Calculated properties

Within r2SCAN on HSE06 geometries, Pt on Mg's site in MgO (Fm-3m) (charge +1, spin 1/2, about D4h symmetry, nucleus: Mg with 6 O at 2.07 to 2.15 Å, 3.01 Å from the atom with the most spin, mean of 8 alike) (remark: the isotropic part lacks core polarization) is found to have an isotropic ²⁵Mg hyperfine coupling a of 0.65 MHz and an axial ²⁵Mg hyperfine coupling b (A∥ = a + 2b) of -0.11 MHz.